With PET-OMat-S (machine-learned potential), we obtain for SrAuIn(010) in Pnma, no. 62 (9.5 Å film) a surface energy of 0.61 J/m².

Calculations on a 2D slab of Ge$_2$SSe in P2$_1$/c, no. 14 (1 layer) with DFT-LDA (remark: doubtful: it relaxed to a cell whose proportions differ from the given one's by over 8%) yield a cleavage energy of 0.53 J/m².

With DFT (r2SCAN), we obtain for a neutral missing Zn atom (site 2 of 2) in Rh$_4$CuZn$_3$ in I4/mmm, no. 139 (32-atom cell) a mean outward shift of the defect site's first shell of neighbours of -0.120 Å and a largest shift of a host atom of 0.172 Å.

Calculations on MnIrSn in F-43m, no. 216 with PET-OMat-S (machine-learned potential) yield a bulk modulus of 115 GPa.

Calculations on In$_2$Ga$_2$BAs$_5$(11-20) in R3m, no. 160 (4.0 Å film) with DFT (PBEsol) yield an electron affinity of 3.80 eV.

With r2SCAN+D3(BJ), we obtain for a S-for-Se substitution (3-fold site) in Sb$_3$Se$_4$ in R-3m, no. 166 (1 in 16) a substitution energy of -0.01 eV.

Calculations on a neutral Mg interstitial in Na2MgZrSe4 in P2/m (32-atom cell) with hybrid DFT (HSE06) yield a computed widest gap near the Fermi level of 1.389 eV, a net spin moment of the cell of 0.000 μB and a largest spin moment on one atom of 0.000 μB.

With WC, we obtain for a F-for-O substitution (site 1 of 2) in CdBi$_2$PbO$_6$ in R3, no. 146 (1 in 24) (remark: doubtful: it includes the strain energy of another functional's geometry) a substitution energy of -0.30 eV.

With DFT (r2SCAN), we obtain for a neutral Pd vacancy (site 1 of 5) in CrPd14Ga in P4/mmm (32-atom cell, from the pure elements) a formation energy of 1.35 eV.

With DFT (r2SCAN), we obtain for YPd$_4$Sb$_2$(001) in P4$_2$/mnm, no. 136 (8.6 Å film) a surface energy of 1.20 J/m².

Calculations on a neutral Te-on-As antisite in Sc$_8$As$_3$Te$_4$S in R-3m, no. 166 (32-atom cell) with r2SCAN+SOC yield a density of states within about 0.4 eV of the Fermi level of 0.474 states/eV per atom.

Calculations on a W-for-Fe substitution (site 1 of 2) in beta-iron disilicide (6.25% W) with vdW-DF (remark: doubtful) yield a computed widest gap near the Fermi level of 0.361 eV. As measured, undoped FeSi2 (β, Cmce) has a band gap of 0.86 eV (quasidirect).

With DFT (r2SCAN), we obtain for a Mg-for-Al substitution (site 3 of 4) in GaAl$_2$N$_2$P in P3m1, no. 156 (1 in 16) a lattice constant a of 3.345 Å, a lattice constant c of 16.84 Å, a mean distance from the doped site to its 3 nearest neighbours of 2.111 Å and a change in volume per atom of 0.607 %.

With DFT (r2SCAN), we obtain for Sc$_4$Nb$_4$BiAs$_3$ in Amm2, no. 38 a density of 7.019 g/cm³, a mean distance to the nearest neighbour of 2.798 Å, a lattice constant a of 5.597 Å, a lattice constant b of 5.598 Å, a lattice constant c of 14.88 Å and a mean distance from Bi to its 9 nearest neighbours of 2.891 Å.

Calculations on SrPtO$_3$(11-20) in R-3, no. 148 (11.1 Å film) with HISS yield a computed band gap of 3.02 eV.

With hybrid DFT (HSE06), we obtain for Ti$_2$W$_2$C$_3$(001) in C2/m, no. 12 (15.4 Å film) a work function of 4.01 eV.

With PET-OMat-S (machine-learned potential), we obtain for Cs$_2$InCrI$_6$(110) in Fm-3m, no. 225 (12.5 Å film) (remark: not the ground state) a surface energy of 0.09 J/m².

Calculations on the (110) surface of Rh8Pt in I4/mmm (11.4 Å film) with DFT (PBEsol) yield a surface energy of 2.88 J/m².

Calculations on HfCrAs in P-62m with DFT (PBEsol) yield a computed band gap of 0.00 eV.

With DFT-LDA, we obtain for the (11-20) surface of CaZnGe in P-6m2 (4.2 Å film) (remark: doubtful: it includes the strain energy of another functional's geometry) a surface energy of 1.27 J/m².

Calculations on RbICl(100) in P-1, no. 2 (9.1 Å film) with hybrid DFT (HSE06) yield a computed smallest direct gap of 2.968 eV.

With DFT (PBEsol), we obtain for a Se-for-Cl substitution in Cs$_2$NaUCl$_6$ in Fm-3m, no. 225 (16.7% Se) a computed widest gap near the Fermi level of 1.400 eV and a computed gap between filled and empty levels of 0.056 eV.

Calculations on a neutral missing Nb atom in Zr$_4$Nb$_2$C$_3$N$_3$ in C2/m, no. 12 (36-atom cell, from the pure elements) with hybrid DFT (HSE06) (remark: doubtful: it includes the strain energy of another functional's geometry) yield a formation energy of 4.22 eV.

Calculations on Ca$_4$Co$_4$B$_3$C in I4mm, no. 107 with SevenNet-0 (machine-learned potential) yield a volume of 17.4 Å³ per atom.

Calculations on a Pt-for-Ga substitution in rock-salt gallium telluride (1 in 27) with DFT-LDA (remark: doubtful) yield a substitution energy of -0.80 eV.

Calculations on HfZr$_4$Zn$_5$ in P4/mmm, no. 123 with DFT (r2SCAN) yield a lattice constant a of 3.312 Å, a lattice constant c of 16.59 Å, a density of 7.941 g/cm³, a mean distance to the nearest neighbour of 2.863 Å and a shortest distance between two atoms of 2.836 Å.

Calculations on a neutral missing Sc atom in YScPd$_2$ in Fm-3m, no. 225 (32-atom cell, from the pure elements) with DFT-LDA yield a formation energy of 1.67 eV.

Calculations on a Nb-for-Hf substitution in HfGaF$_5$ in C2/c, no. 15 (1 in 4) with DFT (PBEsol) yield a net spin moment of the cell of 1 μB.

Calculations on stannite copper cadmium germanium selenide in I-42m, no. 121 with PBEsol0 yield a computed gap between filled and empty levels of 1.325 eV.

With DFT (PBEsol), we obtain for the (11-20) facet of pilsenite (Bi$_4$Te$_3$) (9.0 Å film) an ionization energy of 4.18 eV.

Calculations on an Al-for-Sn substitution in Ca$_6$Sn$_2$NS in Fm-3m, no. 225 (1 in 8) with DFT (PBEsol) (remark: doubtful) yield a substitution energy of 1.91 eV.

Calculations on Zr$_6$RhAl$_2$ in P-62m, no. 189 with optB88-vdW yield a density of states within about 0.4 eV of the Fermi level of 1.042 states/eV per atom.